According to AMSET (r2SCAN's bands fitted to HSE06's, with spin-orbit coupling), trigonal KSnGeH (P3m1) (temperature: 300, bands: hse06, carriers: electrons, doping: 19) has an AMSET thermopower at n = 10¹⁹ cm⁻³ and T = 300 K of -75 uV/K. At the r2SCAN level, MgCl2 (Pnma) shows a total magnetic moment per atom of 0.00 μB/atom. As measured, ZrF4 (C2/c) has a density of 4.5 g/cm³ and a cohesive energy of 5.85 eV per atom (heats of formation). According to r2SCAN, β-ZrF₄ has a crystal density of 4.53 g cm⁻³, a decomposition energy ΔE_d (compound minus competing phases) of 6 meV atom⁻¹ and a crystal binding energy relative to isolated atoms of 5.88 eV per atom. At the PBEsol level, rhombohedral KMg₂Cd₂As₃ (R3̄m) shows a cell volume per atom of 25.1 Å^3/atom. At the r2SCAN level, monoclinic WOBr₃ (P2₁/c) shows a cell volume per atom of 26.5 Å^3/atom. According to r2SCAN, tetragonal NbO(PO₄) (P4mm) has a total magnetic moment per atom of 0.00 μB/atom. According to r2SCAN, hexagonal BaYbIn₂Pb₂ (P6̄m2) has a crystal density of 8.06 g cm⁻³, a decomposition energy ΔE_d (compound minus competing phases) of 36 meV atom⁻¹, a crystal binding energy relative to isolated atoms of 2.99 eV per atom and a density of states at the Fermi level of 0.15 per eV per atom. When PbWO4 (I41/a) is measured, the formation enthalpy is -1122 kJ/mol, or -1.938 eV/atom (298 K). According to r2SCAN, stolzite (PbWO₄) has a formation enthalpy of -2.08 eV per atom. According to r2SCAN, hexagonal YbGa₃ (P6₃/mmc) has a lowest principal value of ρ_e-ph at 300 K from the r2SCAN functional of 17.48 μΩ-cm, a resistivity anisotropy ρ_max/ρ_min (r2SCAN) of 1.52, a resistivity due to phonon scattering at 77 K, calculated with Ziman's formula of 4.45 μΩ-cm, a phonon-limited (1/ρ)(dρ/dT) at T = 300 K from r2SCAN of 0.348 % per K, a r2SCAN Drude scattering time τ at 300 K of 8.6 fs and a r2SCAN plasma frequency of 5.01 eV. According to PBE, CaOsBeH6 (P3m1) has a crystal density of 4.10 g cm⁻³, a decomposition energy ΔE_d (compound minus competing phases) of 42 meV atom⁻¹ and a crystal binding energy relative to isolated atoms of 3.37 eV per atom. At the r2SCAN+rVV10 level, SrCu2SnSe4 (Ama2) shows a cell volume per atom of 24.6 Å^3/atom. At the r2SCAN+rVV10 level, monoclinic CsRbSiTe₃ (C2/m) shows a total magnetic moment per atom of 0.00 μB/atom. At the phonons alone in r2SCAN, at 300 K level, tetragonal Mg₂Cu₂GeSi (P4mm) shows an electronic mean free path ℓ at T = 300 K calculated with r²SCAN of 15.8 nm. According to r2SCAN+rVV10, monoclinic NaTlSb₂S₄ (C2) has a crystal density of 4.78 g cm⁻³, a decomposition energy ΔE_d (compound minus competing phases) of 41 meV atom⁻¹ and a crystal binding energy relative to isolated atoms of 3.25 eV per atom. According to HSE06, of the electrons alone, at long wavelengths, CsBiTa2O7 (Pmc21) has a birefringence Δn of 0.098 and a refractive index of 1.984. In experiments on NaOH(H2O) (Pbca), the density is 1710 kg/m³. At the r2SCAN level, orthorhombic NaOH·H₂O (Pna2₁) shows a crystal density of 1.83 g cm⁻³, a decomposition energy ΔE_d (compound minus competing phases) of 23 meV atom⁻¹ and a crystal binding energy relative to isolated atoms of 3.54 eV per atom. At the r2SCAN with independent particles and HSE06's gap level, hexagonal CaCdPI (P6₃mc) (gap: HSE06, wavelength: 589, thickness: 500) shows a variation of the optical absorption onset with polarisation of 0.51 eV, an absorption coefficient at 589 nm of 0.00 per μm, a maximum theoretical power conversion efficiency (PCE) of a solar absorber layer 500 nm thick of 16.2 % and an electronic contribution to the relative permittivity at the independent-particle level of 6.34. At the PBEsol with the coupling to phonons level, rhombohedral La₂Th (R3̄m) shows a Sommerfeld constant γ of 18.01 mJ/(mol K²). According to r2SCAN+rVV10, cubic Cs₂AgGaCl₆ (Fm3̄m) has a formation enthalpy of -1.70 eV per atom. At the PBEsol level, tetragonal ZrCuSiP (P4/nmm) shows a phonon-limited TCR at 300 K of 0.42 % per K. According to r2SCAN+rVV10, orthorhombic YB₃O₆ (Pca2₁) has a formation enthalpy of -3.00 eV per atom. According to r2SCAN, tetragonal LiSrBi₂ (P4/nmm) has a cell volume per atom of 30.3 Å^3/atom. At the the Wannier-Mott model (on r2SCAN's masses and permittivity) level, trigonal Sn₂TeCl₂ (P3̄m1) shows an exciton Bohr radius (Wannier-Mott model) of 16.4 Å and a Wannier-Mott exciton binding energy of 0.050 eV. According to HSE06+D3, orthorhombic AsSBr (Ama2) has a cell volume per atom of 28.9 Å^3/atom. At the r2SCAN level, AgZn7 (Fm-3m) shows a crystal density of 8.02 g cm⁻³, a decomposition energy ΔE_d (compound minus competing phases) of 52 meV atom⁻¹, a crystal binding energy relative to isolated atoms of 1.61 eV per atom and a density of states at the Fermi level of 0.28 per eV per atom. At the r2SCAN level, Ba2PdTiO6 (Fm-3m) (remark: without LO-TO splitting) shows a top zone-centre optical mode of 716 cm-1. According to r2SCAN, CsKSn2O3 (Cm) has a crystal density of 4.54 g cm⁻³, a decomposition energy ΔE_d (compound minus competing phases) of 40 meV atom⁻¹ and a crystal binding energy relative to isolated atoms of 3.91 eV per atom. According to PBEsol, AlAsO4 (I41md) (compare: structure) has a band gap calculated with the PBEsol functional of 0.92 eV. Measurements on WSe2 (P63/mmc) find a static permittivity of 9 (along c). At the r2SCAN+rVV10 level, 2H-WSe2 (P63/mmc) shows a total (electronic + ionic) dielectric constant of 11.9. According to r2SCAN, rhombohedral CaZr(BO₃)₂ (R3̄) has an electron band mass of 2.19 mₑ. At the r2SCAN+rVV10 level, monoclinic Cs₂GeTe₃ (C2/m) shows a cell volume per atom of 44.0 Å^3/atom. According to HSE06 with spin-orbit coupling, ScOI (P4/nmm) has a calculated energy gap of 3.03 eV.